* Ca2Pt2In [C2/c], (100) in-plane biaxial strain of +1.5%: GGA-PBEsol density of states within about 0.2 eV of the Fermi level 0.360 states/eV per atom, energy relative to the unstrained cell 3.410 meV/atom, mean in-plane stress, positive in tension 1.618 GPa
* V4Zn4Co [I4/mmm]: vdW-DF-cx density of states within about 0.2 eV of the Fermi level 0.728 states/eV per atom
* LaHgGa [P6_3/mmc]: HSE06 hybrid DFT density of states within about 0.2 eV of the Fermi level 0.472 states/eV per atom
* Cu2Te2Se [C2/m], on the lattice of Ag2Te2Se: WC density of states within about 0.2 eV of the Fermi level 0.714 states/eV per atom